First-principles data

gas-phase reaction Sn(NEt2)2 → Sn(NHEt)(NEt2) + C2H4 | transition-state theory on ωB97M-V//PBE0-D3(BJ) (remark: not checked against measurements) | log10 of the high-pressure-limit rate constant in s⁻¹ at 200 °C -15.2 | log10 of the high-pressure-limit rate constant in s⁻¹ at 300 °C -10.2 | log10 of the high-pressure-limit rate constant in s⁻¹ at 400 °C -6.7
antiparallel bilayer of PtS2 on GaS with its upper layer shifted 7/12 of the cell's long diagonal from AbbA AcB stacking, sites lettered from the bottom, anions in capitals, strained to a common lattice, AbbA BaC is at 1/3 | r²SCAN+rVV10 (remark: not checked against measurements) | total energy relative to the AbbA BaC-stacked bilayer 8.51 meV per unit cell | interlayer distance between facing atomic planes 3.133 Å | potential step (top vacuum minus bottom vacuum) -155.6 mV
(Zn, Hf)-codoped AlN in the rocksalt structure (12.5% and 12.5% of cation sites, respectively), unstressed, disorder represented by a single Al₃₆Zn₆Hf₆N₄₈ quasirandom cell | HSE06 on r²SCAN+rVV10 geometries (remark: not checked against measurements) | highest occupied level relative to that of the wurtzite phase, aligned at the anions 0.11 eV | CBO with respect to the wurtzite phase (anion-aligned, positive if higher than in wurtzite) -0.06 eV
*CH₃N(CH₃)CH₂CHN(CH₂)CH₂ → *CH₂CHN(CH₂)CH₂ + *N(CH₃)₂ on the Si-terminated (111) facet of NiSi₂ | optB88-vdW//rev-vdW-DF2 (remark: not checked against measurements) | energy change of the surface reaction, each species adsorbed on its own -0.80 eV
In-Ga-O in the amorphous phase, cation composition In:Ga = 1:2 | HSE (remark: a learned potential made the glass) | In contribution to the CBM 23 % | Ga contribution to the CBM 24 % | O contribution to the CBM 53 %
reaction NbS₂(g) + e⁻ → NbS⁺(g) + S⁻(g) + e⁻ | ωB97M-V//ωB97X-D3(BJ) (remark: not checked against measurements; unsure, as CCSD(T) disagrees) | minimum energy thermochemically required for the reaction at 0 K 9.88 eV
gaseous ZnF2, name: zinc difluoride | ωB97X-D3(BJ) | harmonic frequency 1 of 4 (lowest to highest) 163 cm⁻¹ | harmonic frequency 2 of 4 (lowest to highest) 166 cm⁻¹ | harmonic frequency 3 of 4 (lowest to highest) 602 cm⁻¹ | harmonic frequency 4 of 4 (lowest to highest) 762 cm⁻¹
gas-phase reaction SiClI3 → SiClI + I2 | RPBE//ωB97M-V (remark: the same calculation in ωB97M-V missed its lab check on main-group barriers) | Eyring activation enthalpy at 298 K (single step) 249.1 kJ/mol
Li3Pd (Fm-3m) | r²SCAN + Boltzmann transport with electron-phonon scattering (remark: this method missed its lab check on Hall coefficients for a constant mean free path) | ordinary low-field Hall coefficient R_H at 295 K (negative for electrons) 0.884 ×10⁻¹⁰ m³/C | phonon-limited Hall mobility μ_H at 295 K 8.3 cm²/(V s)
wz-CoO(0001) with 5.7 bridging OH nm⁻², as a model of the native oxide on cobalt, reaction MoCl5 → MoCl4* + Cl* at a full inhibitor layer of aniline (bound by aniline + OH* → C6H6N* + H2O; 3.6 per nm²), surface cell area 1.40 nm², p = 10 Pa | transition-state theory on optB88-vdW//r²SCAN+rVV10 (remark: not checked against measurements; from a constrained structure, not a true saddle; its electronic state is in doubt; other bonds change too; the adsorbed precursor is ionized, so this holds only at about one per cell; the product can fall back, so it assumes a further step that takes 1 s; the rate leaves out the wait in a deeper state, so may be far too fast; the top may be a constrained point on the way into the layer; this method nearly closes the oxide's gap; with estimated vibrations) | base-10 logarithm of the per-site net rate in s⁻¹ at 250 °C, assuming no competing reactions 4.1 | base-10 logarithm of the per-site net rate in s⁻¹ at 400 °C, assuming no competing reactions 4.0 | base-10 logarithm of the per-site net rate in s⁻¹ at 550 °C, assuming no competing reactions 2.2
clean Cu(111), reaction MoCl5 → MoCl4* + Cl* at a full inhibitor layer of pyridine (bound by pyridine → C5H4N* + ½ H2; 4.7 per nm²), surface cell area 1.48 nm², p = 10 Pa | transition-state theory on optB88-vdW//r²SCAN+rVV10 (remark: not checked against measurements; a product has no bond to the surface, and might desorb; each molecule is taken to wait as the bound ion; from a constrained structure, not a true saddle; the adsorbed precursor is ionized, so this holds only at about one per cell; the inhibitors move aside, over an unknown barrier; the product can fall back, so it assumes a further step that takes 1 s; the top may be a constrained point on the way into the layer; with estimated vibrations) | base-10 logarithm of the per-site net rate in s⁻¹ at 250 °C, assuming no competing reactions -8.0 | base-10 logarithm of the per-site net rate in s⁻¹ at 400 °C, assuming no competing reactions -6.3 | base-10 logarithm of the per-site net rate in s⁻¹ at 550 °C, assuming no competing reactions -5.4
substitutional Nb at the W site in a freestanding 2H-WSe₂ monolayer under a tensile biaxial strain of 4% | rev-vdW-DF2 (remark: a lower bound, as the guest's own compounds aren't counted; not checked against measurements) | formation energy of the neutral defect under W-rich conditions, with μ_Nb referenced to bcc Nb -1.11 eV | formation energy of the neutral defect under Se-rich conditions, with μ_Nb referenced to bcc Nb -2.46 eV
transition structure for formation of WH(O)Cl₃ and AlH₂Cl via gas-phase ligand exchange of WOCl₄ with AlH₃, singlet channel, step 2 out of 2 | ωB97X-V | absolute value of the imaginary frequency 142 cm⁻¹ | W–Al bond length (additional bond between the reactants) 3.18 Å | order of the additional tungsten-aluminum bond between the two reacting species from Mayer analysis 0.16 | Cl–Al bond length (additional bond between the reactants) 3.01 Å | order of the additional chlorine-aluminum bond between the two reacting species from Mayer analysis 0.14 | overall charge on the first reactant's atoms by Hirshfeld (stockholder) partitioning -0.04 e
Ru (hcp) sigma-7 (213̄0)[0001] symmetric tilt boundary containing Zr, one solute per 0.61 nm² of boundary area | r²SCAN (remark: only its sign was checked against measurements; the host has moments that may be an artifact) | Δ(2γ_int) per solute atom in the Rice-Wang model, solute at its most stable site on either fracture surface (negative = embrittling) 0.13 eV | change in the Griffith work of interfacial separation due to the solute (most stable site on either fracture surface) 0.03 J/m^2
gas-phase reaction Ru(Me-amd)2(CO)2 → Ru(Me-amd)2(CO) + CO, Me-amd: N,N'-dimethylacetamidinate | a collision-limit estimate on r²SCAN-D4//PBE0-D3(BJ) with Lindemann falloff (remark: not checked against measurements) | decadic logarithm of the maximum rate coefficient in s⁻¹ at 300 °C in 100 Pa of N₂ 0.6
a-InGaZnO₄ model prepared by cooling at 270 K/ps, O atom (bonded to 1 In, 1 Ga and 1 Zn; 3.21 Å from the defect) at an O vacancy holding one H (charge -1; as H on metal; the missing O was bonded to 1 In, 1 Ga and 2 Zn; nearest metals Ga at 1.9 Å, In at 2.2 Å, Zn at 2.2 Å, Zn at 2.7 Å and Zn at 3.6 Å) | LAK on r²SCAN geometries (remark: such values missed their lab check; a learned potential made the glass; it may ionize in a larger cell; metals trap two of the electrons, and in HSE06 such forms are almost never as stable as charge +1) | ¹⁷O quadrupolar coupling constant C_Q -3.75 MHz